Calculated properties

Calculations on NaVO2F2 [P21] with r2SCAN yield an electronic dielectric constant of 3.19, a phonon contribution to the static permittivity of 8.79, an optical index n of 1.79, a double refraction of 0.524, a reflectivity below the band gap of 0.079 and an electronic polarizability volume of 7.64 Å³ per formula unit.
With r2SCAN, we obtain for Pd2In3 [P-3m1] a TCR at 300 K of 0.35 % per K, a ρ(77 K) of 1.7 μΩ cm, a ρ_wire (8 nm, 300 K, best of three axes) of 21 μΩ cm, a current-weighted electron mean free path at 300 K of 18 nm, a Drude lifetime τD at T = 300 K of 17 fs and an electronic heat conductivity λe at 300 K by the Wiedemann–Franz–Lorenz law of 84 W/m·K.
With r²SCAN+U, we obtain for ZnMn(SeO4)2 [I-4m2] an E above hull of 118 meV per atom and a density of 4.75 g/cc.
With r²SCAN+rVV10, we obtain for Sr3GeO [Pnma] (remark: without LO-TO splitting) a highest-frequency Γ mode without LO–TO splitting of 370 cm-1.
Calculations on BaTe2O6 [Cmcm] (evaluated at temperature T = 300 K) with r2SCAN yield a lattice thermal conductivity along the a axis of 2.5 W/m·K, a κph ∥ b of 0.67 W/m·K and a κL,c of 2.2 W/m·K.
Calculations on Cs2GeF6 [Fm-3m] with r2SCAN yield a specific heat cv at 298 K of 0.421 J/(g K).
With r2SCAN, we obtain for divanadium phosphide [Pnma] an a-axis thermal pressure coefficient at 300 K of 6.2 MPa/K, a compressive thermal stress along b per unit temperature rise in a fixed cell at 300 K of 5.0 MPa/K and a thermal pressure coefficient along the c axis at 300 K of 4.2 MPa/K.
With r2SCAN, we obtain for MgPtO3 [R3c] (evaluated at temperature T = 600 K) a third- to second-order force ratio F3/F2 in percent at classical thermal displacements of 19, a Γ_4ph as a percentage of Γ_total for heat-carrying phonons of 6 and a Wigner coherence term as a percentage of total κL of 2.
With r²SCAN+SOC, we obtain for mobile electrons in MgZnSe2 [P3m1] a thermoelectric power (TEP) at 300 K with doping of 1e+18 per cubic centimetre of -247 μV K⁻¹, a thermoelectric power (TEP) at 300 K with doping of 1e+19 per cubic centimetre of -89 μV K⁻¹ and a thermoelectric power (TEP) at 300 K with doping of 1e+20 per cubic centimetre of -27 μV K⁻¹.
With r2SCAN, we obtain for francisite-type ErCu3O2(SeO3)2Cl an Er-projected ⟨ωph⟩ of 118 cm-1, a Cu-projected ⟨ωph⟩ of 201 cm-1, a Se-projected ⟨ωph⟩ of 262 cm-1, a Cl-projected ⟨ωph⟩ of 93 cm-1 and an O-projected ⟨ωph⟩ of 454 cm-1.
With r²SCAN+SOC, we obtain for valence-band holes in ScAsS3 [Pnma] (remark: The undoped crystal's own electrons and holes change the coefficient by 10 μV/K or more up to 10¹⁸ per cm³ at 900 K, and the second set's often at heavier doping and lower temperature too. Those values hang on the gap, and on giving electrons and holes the same relaxation time. r2SCAN usually makes a gap too narrow. HSE06 gives these bands a gap of 1.58 eV) a maximum S²σ/τ at 300 K of 8.7 ×10¹⁰ W/(m K² s), a maximum S²σ/τ at 600 K of 16 ×10¹⁰ W/(m K² s) and a maximum S²σ/τ at 900 K of 22 ×10¹⁰ W/(m K² s).
Calculations on CoSi3P3 [P21] (at 600 K) with r2SCAN yield a κ_lat of 14 W/m·K, an isotope-pure lattice thermal conductivity (LTC) of 14 W/m·K, a lattice thermal conductivity at a grain size of 100 nm of 8.2 W/m·K, a phonon thermal diffusivity Dph of 5.6 mm²/s, a constant-volume volumetric heat capacity ρc_v of 2.55 MJ/(m³ K) and an anharmonic phonon linewidth as a percentage of phonon frequency (weighted by heat capacity) of 0.64.
Calculations on Ba2Zn7F18 [P-1] with r2SCAN yield an rms displacement of F along the a axis at 298 K of 0.108 Å, a root-mean-square displacement of fluorine atoms along b at 298 K of 0.110 Å and a F c-axis RMS displacement at 298 K of 0.109 Å.
With r²SCAN+SOC, we obtain for valence-band holes in InP4N7 [Pmn21] a thermoelectric power (TEP) at 900 K with doping of 1e+18 per cubic centimetre of 775 μV K⁻¹, a thermoelectric power (TEP) at 900 K with doping of 1e+19 per cubic centimetre of 576 μV K⁻¹, a thermoelectric power (TEP) at 900 K with doping of 1e+20 per cubic centimetre of 378 μV K⁻¹ and a thermoelectric power (TEP) at 900 K with doping of 1e+21 per cubic centimetre of 183 μV K⁻¹.
Calculations on InGa2F9 [P321] with r2SCAN yield a frequency of the highest phonon mode of 655 cm-1, an ωLO,max at Γ of 655 cm-1, an average phonon frequency of 298 cm-1, an equivalent Debye temperature for the first phonon frequency moment of 572 K, a largest gap in the phonon spectrum of 18 cm-1 and a zero-point vibrational energy of 55.4 meV per atom.
With r²SCAN+SOC, we obtain for electrons in BaSiF6 [R-3m] a thermoelectric power (TEP) at 900 K with doping of 1e+18 per cubic centimetre of -548 μV K⁻¹, a thermoelectric power (TEP) at 900 K with doping of 1e+19 per cubic centimetre of -351 μV K⁻¹ and a thermoelectric power (TEP) at 900 K with doping of 1e+20 per cubic centimetre of -167 μV K⁻¹.